Calculated properties

formula	system	functional	remark	result
bare monoclinic HfO$_{2}$($\bar{1}$11) substrate	ordered monolayer of the amine C12H27N (R-NH2 → RNH2*, R = dodecyl), packing density 4.58 molecules/nm², 2 per supercell	r2SCAN+rVV10 on rev-vdW-DF2 geometries	not checked against measurements	grafting energy per molecule from the vapour onto the ungrafted surface (favourable when negative) -2.09 eV
bare TiN(100) surface	C atom (bonded to 2 H, C and Al, and to Ti of the surface) of intact adsorbed AlEt3, at a coverage of 0.86/nm²	r2SCAN on r2SCAN+rVV10 geometries	-	ground-state q$_{Bader}$(C) -0.67 e
zinc-blende InP	Ga$_{P}$ defect, overall spin moment 2 μB when the defect charge is 0, 1 μB when it is -1	HSE06	the spin is unsure	(0/−) level relative to the valence band maximum 0.80 eV; (0/−) level's depth below the conduction band minimum 0.55 eV
the gas-phase reaction IrF6 → IrF5 + F	-	ωB97M(2)//PBE0-D3(BJ)	not checked against measurements	BDE_298 296.6 kJ/mol
SiHCl$_{2}$ on Co/Si-terminated CoSi(100) in the presence of preadsorbed chlorine (8.5 × 10¹⁴ atoms/cm²)	slab area 1.17 × 10⁻¹⁴ cm² per cell	rev-vdW-DF2	the surface itself rearranges; the layer rearranges into a higher form than its reference, and a lower one may exist	net Bader charge of the adsorbate -0.02 e; change in surface work function after adsorption 0.49 eV; largest harmonic frequency of the adsorbed species 2162 1/cm
amorphous ternary oxide containing gallium and zinc in a mole ratio of 1 to 1	Zn atom (bonded to 4 O; 3.59 Å from the defect) at an O vacancy (charge 0; the missing O was bonded to 2 Ga and 1 Zn; nearest metals Ga at 1.4 Å, Zn at 1.8 Å, Ga at 2.1 Å, Ga at 3.3 Å and Zn at 3.3 Å)	HSE06 on r2SCAN geometries	such values missed their lab check; a learned potential made the glass	⁶⁷Zn quadrupole coupling constant (C_Q) 25.5 MHz
substitutional Ge at a top-layer Si site of the Si-terminated tetragonal WSi$_{2}$(112) surface	-	rev-vdW-DF2	this method missed its lab check on pure metals	Ge_Si defect formation energy with chemical potentials from solid Ge and solid Si -0.23 eV; energy of segregation from the corresponding site 4.4 Å deep to this site (negative if favorable) -0.88 eV
surface reaction BCl(ads) → B(ads) + Cl(ads) on Ru(0001)	-	optB88-vdW//rev-vdW-DF2	not checked against measurements	reaction energy at infinite separation of the adsorbed species -0.28 eV
reaction Ti(N(CH3)2)2* → Ti(CH3NCH2)(N(CH3)2)* + H* on Si-terminated TiSi(210) (axes b < c < a)	-	RPBE//rev-vdW-DF2	this method puts whole depositions too far uphill	reaction energy at infinite separation of the adsorbed species 0.21 eV
amorphous TiO$_{2}$ with 4.1 OH per 100 Å² of surface	reaction O-[C4H12NSi]* + HfCl4 → O-HfCl3* + [C4H12NSi]Cl* at a full inhibitor layer of bis(dimethylamino)dimethylsilane (bound by SiMe2(NMe2)2 + H* → SiC4H12N* + C2H7N; 2.0 per nm²), less one molecule per cell,, 1.46 nm² of surface per supercell	optB88-vdW//r2SCAN+rVV10	not checked against measurements; one patch of a glass that a learned potential made	energy change of reaction from isolated reactants to adsorbed products -0.85 eV
antiparallel bilayer PtSe$_{2}$ halfway between the AbC AcB and AbC BaC stackings	at 2 GPa vertical pressure, sites listed from the bottom up, capitals for anions	LDA	not checked against measurements	stacking energy (enthalpy) referenced to AbC AcB 56.39 meV per unit cell; interlayer distance between facing atomic planes 2.610 angstrom
Er-substituted m-phase Hf$_{0.5}$Zr$_{0.5}$O$_{2}$ (P21/c) with an Er cation fraction of 6.25% and a compensating O-vacancy fraction of 1.56%	0% biaxial strain relative to the polar phase's (111) plane, lowest-energy orientation for this phase, one Hf$_{15}$Zr$_{15}$Er$_{2}$O$_{63}$ SQS cell	HSE06 on r2SCAN+rVV10 geometries	not checked against measurements; the monoclinic phase is strongly distorted; 4f levels left out	theoretical energy gap (counting any defect levels) 5.4 eV